Calculated properties

## Ga-Zn-O in the amorphous phase (Ga:Zn at. ratio 1:5), Ga atom (bonded to 4 O; 3.85 Å from the defect) at interstitial H (charge +1; as a hydroxyl; nearest metals Zn at 2.5 Å, Zn at 2.6 Å, Zn at 2.6 Å, Zn at 2.7 Å and Zn at 2.7 Å)
DFT (r2SCAN) results
remark: not checked against measurements; a learned potential made the glass; includes a lasting rearrangement of the glass; without the cell's charged background, about 0.2 eV higher per unit of positive charge; with the core hole its sign may differ
initial-state Ga 1s core-level shift (CLS) from the mean Ga binding energy in the defect-free film: 0.17 eV
defect-induced initial-state shift in the Ga 1s binding energy of the same atom: 0.01 eV

## H/Si(111), reaction GeCl4(g) + H* → GeCl3* + HCl(g) (exchange with a surface group; the two bonds swap partners) at a surface Si atom, in-plane supercell area 1.15 nm²
r²SCAN+rVV10 results
remark: not checked against measurements
ΔE‡ (from the adsorbed state): 2.22 eV
energy of the transition state above the separated reactants: 1.95 eV
reverse barrier from the adsorbed products: 2.31 eV
ΔE‡_overall, largest rise from any state to a subsequent one, desorption step included: 2.22 eV

## CSi in F-43m, #216, under equibiaxial tensile strain in the (111) plane, relaxed along the normal
DFT (r2SCAN) results
remark: on a k-mesh that may miss the band edges
calculated energy gap Eg at biaxial strain ε = 10%: 1.29 eV
calculated energy gap Eg at biaxial strain ε = 12%: 1.26 eV
calculated energy gap Eg at biaxial strain ε = 14%: 1.25 eV
calculated energy gap Eg at biaxial strain ε = 16%: 1.26 eV
calculated energy gap Eg at biaxial strain ε = 18%: 1.25 eV
calculated energy gap Eg at biaxial strain ε = 20%: 0.98 eV

## RhSi in Pnma, #62, Ti incorporated on the Rh sublattice (Ti_Rh), rich limits from the elemental reference phases or the onset of spontaneous vacancy formation, neglecting secondary compound phases
DFT (r2SCAN) results
remark: not checked against measurements
Ti impurity formation energy in the Rh-rich limit, referenced to bulk Ti: 1.06 eV
Ti impurity formation energy in the Si-rich limit, referenced to bulk Ti: -0.63 eV

## β-N4Si3 in P6_3/m, #176, Cd incorporated on the Si sublattice (Cd_Si), charge -1, spin 1/2, about Cs symmetry, nucleus: N with 2 Si at 1.73 Å and 1 Cd at 2.14 Å, with the most spin
hybrid DFT (HSE06) results
isotropic part of the nitrogen-14 hyperfine tensor: 26.3 MHz
¹⁴N anisotropic hyperfine constant b (A∥ = a + 2b): 36.3 MHz
CQ(¹⁴N): 4.80 MHz
quadrupolar asymmetry parameter ηQ: 0.61
N↑ − N↓ in the atom's Voronoi cell: 0.750 electrons
s-projected spin magnetization within the atom's PAW sphere: 0.019 electrons

## initially bare RuAl(110), after adsorbing 12.0 Cl per nm², reaction 1/2 Cl2(g) → Cl(surface), 1.00 nm² cell
rev-vdW-DF2//r²SCAN+rVV10 results
remark: r2SCAN+rVV10 missed its lab check; a rebuilt layer, which a real surface needn't reach; r2SCAN+rVV10's magnetism here may be an artefact
average reaction energy from 8.0 per nm² to this coverage: -1.57 eV

## amorphous In-Ga oxide (In:Ga = 1:1), O atom (neighbours Ga at 1.90 Å (which has 4 O), Ga at 1.96 Å (4 O), In at 2.13 Å (5 O)), defect-free, quenched sample 8, 1 eV broadening, energy scale calibrated to ZnO's measured peak
r²SCAN with half a core hole results
remark: such values missed their lab check; a learned potential made the glass
O K-edge absorption onset at a cross section of 0.25 Mb: 532.03 eV
O K-edge XAS intensity-weighted average energy (IWAE, 528–548 eV): 538.77 eV
energy position of peak 1 of 2 in the O K-edge X-ray absorption near-edge structure: 534.4 eV
O K-edge XAS peak position (peak 2 of 2): 538.1 eV

## single Mg adatom at a type-A step edge (square microfacet) of Ru(0001)
transition-state theory on PBEsol results
remark: the same calculation in r2SCAN+rVV10 missed its lab check on barriers; only a scale, as the barrier is under 3 kT
per-path rate constant for adatom hopping on the terrace at 25 °C: 2e+11 s⁻¹
per-path rate constant for adatom hopping on the terrace at 100 °C: 3.3e+11 s⁻¹
per-path rate constant for adatom hopping on the terrace at 250 °C: 5.8e+11 s⁻¹
per-path rate constant for adatom hopping on the terrace at 400 °C: 7.9e+11 s⁻¹

## short-circuited metal-ferroelectric-metal capacitor with (001)-oriented Pca21 HfO2 and RhAl(110) electrodes, 8 cation layers thick, CsCl-type RhAl strained to match the film, abrupt interfaces, single domain, polarization referenced to cubic fluorite
r²SCAN+rVV10 results
remark: not checked against measurements
E⊥ in the film (normal to the film plane, negative if opposing P): 3.7 MV/cm

## In-Zn-O in the amorphous phase (In:Zn at. ratio 2:1), O atom (neighbours Zn at 1.97 Å (which has 4 O), In at 2.02 Å (5 O), Zn at 2.04 Å (5 O); 3.74 Å from the defect) at an O vacancy (charge 0; the missing O was bonded to 1 In and 3 Zn; nearest metals Zn at 1.9 Å, In at 2.2 Å, Zn at 2.3 Å, Zn at 2.3 Å and In at 3.3 Å)
r²SCAN ΔSCF results
remark: not checked against measurements; a learned potential made the glass; includes a lasting rearrangement of the glass
ΔEB(O 1s) with respect to the pristine-film O average: -0.17 eV

## ordered Hf0.5Zr0.5O2 in Pc, #7, C–W defect pair (C_O–W_Hf), polar orthorhombic phase, Hf and Zr in alternate (001) planes, charge 0, on the O site with 2 Hf at 2.04 to 2.13 Å and 1 Zr at 2.17 Å, atom: W with 1 C at 1.78 Å and 6 O at 2.03 to 2.44 Å, part of the defect
HSE06 ΔSCF on r²SCAN geometries results
remark: such values missed their lab check, which had only other elements
W 4f core-level shift with respect to W_Hf in the +2 charge state: -3.25 eV

## surface reaction AlH(CH3)2I* + Cu* → Al(CH3)2I* + CuH* on η2-CuAl(001) (setting b < c < a) with a mixed Al/Cu surface termination
r²SCAN+rVV10//rev-vdW-DF2 results
remark: the same calculation in rev-vdW-DF2 missed its lab check; the saddle is only one stage's, and another may be higher; the barrier may be too low, as DFT didn't follow the whole path; DFT didn't follow the whole path; the top lies below the separated reactants or products
activation barrier with respect to the separately adsorbed reactants: -0.06 eV